DFT results

Q: What does PBEsol give for the C11b WSi$_2$ (001) surface (3.9 Å film)?
A: The surface energy is 2.7 J/m².

Q: What does LDA give for an antimony dopant on a tellurium site (site 1 of 5) in ScGe$_2$InTe$_5$ (P3m1) (20% Sb) (remark: doubtful: the average over energy may be far from the value at the Fermi level itself, and can even change the other way)?
A: The DOS near E$_F$ (about ±0.4 eV) is 0.397 states/eV per atom.